Simulation summary

Task: estimate the r2SCAN+rVV10 result for the etch step (*Si)(*SiH)2SiH + HF(g) → (*Si)(*SiH)SiHF + *SiH2 (HF breaking the Si-Si chain bond) on (110) surface of silicon with every outermost atom terminated by a single hydrogen atom (1.25 nm² slab model).
Answer: outward dipole moment of the cell at the TS relative to the unreacted surface -0.16 e Å, TS Hirshfeld charge (reacting F atom) -0.16 e, TS Hirshfeld charge (reacting H atom) 0.04 e and dipole change Δμ per cell along the outward surface normal (adsorbed-product state minus starting surface) -0.08 e Å

Task: estimate the r2SCAN+rVV10 result for the etch step (*O)SiF3 + H2S(g) → *OH + SiF3(SH)(g) (H2S breaking the last Si-O back bond; once the site has reacted with 2 HF) on amorphous SiO2 slab terminated with OH at an areal density of 4.1 nm⁻² (Si site, reactant r(Si-F) = 1.56, 1.57, 1.57 Å and r(Si-O) = 1.60 Å, rupture of the 1.60 Å bond, A_cell = 1.45 nm²) (remark: one patch of a glass that a learned potential made; one site of one small amorphous model; the surface is metastable, as it has a lower form).
Answer: change in outward dipole moment per cell after the reaction step and removal of any gaseous product, relative to the surface before the step -0.02 e Å